{"compound": "AgAlO2", "space_group": "P31m", "system": "ion: Ag, by: vacancy, directions: 1", "method": "a search for hops corrected in HSE06 (with a learned potential, which alone relaxed some or all structures)", "remark": "here with no correction for the supercell's size", "V_Ag hopping barrier E_mig for the easiest percolating pathway at the HSE06 level [eV]": 1.03}